PET-OMat-S (machine-learned potential) run on orthorhombic V₅Cr intermetallic [Cmmm] finished: ΔEf = -0.02 eV/atom